Simulation summary

When the (010) surface of orthorhombic Y2TiO5 (space group Pnma) is calculated with r2SCAN, the surface energy γ is 1.17 J/m2.